crystal & case & theory & remark & chlorine–phosphorus bond distance to the surface [Å] & chlorine–indium bond distance to the surface [Å] & height along the surface normal, measured from the adsorbate-free slab's topmost heavy atom [Å] \\
\hline
pristine InP (110) facet & Cl atom (bonded to P and In of the surface) of reacted ClF3 (split into Cl (on In and P), 2 × F (on In) and F (on P)), adsorbate coverage of 0.68 per nm² & r2SCAN+rVV10 & other products may be lower & 2.16 & 2.73 & 1.4 \\